Crystal & Space group & System & Theory & Remark & Result \\
\hline
LiGa & Fd-3m & - & AM05 & - & elastic constant C44 53.58 GPa; Poisson's ratio (Hill average) 0.223; longitudinal speed of sound in a polycrystal 4.679 km/s; transverse speed of sound in a polycrystal 2.796 km/s; elastic Debye temperature 375.1 K \\
MnVO$_4$ & Cmmm, no. 65 & - & DFT-PBE & doubtful: it includes the strain energy of another functional's geometry & energy of formation -2.00 eV per atom \\
alpha-Ti & - & uniaxial strain ∥ [0001]: +1.5% & DFT-PBE & without LO-TO splitting & top optical phonon 171 cm⁻¹ \\
TaTe2 & P63/mmc & - & vdW-DF-cx & - & density of states within about 0.2 eV of the Fermi level 0.766 states/eV per atom \\
Rb$_4$PtPdF$_{12}$ & R$\bar{3}$m, no. 166 & - & PET-MAD-S 1.6 (machine-learned potential) & - & energy of formation -2.39 eV per atom \\
Ti$_6$AgAu & I4/mmm, no. 139 & - & DFT-PBE & - & volume 17.0 Å³ per atom \\
La$_2$FeAlO$_6$ & Fm$\bar{3}$m, no. 225 & - & r2SCAN+rVV10 & - & largest spin moment on one atom 3.898 μB \\
TaNbCN & P63mc & - & PET-OMat-S (machine-learned potential) & - & lowest optical phonon at the zone centre (negative if imaginary) 73.99 cm⁻¹ \\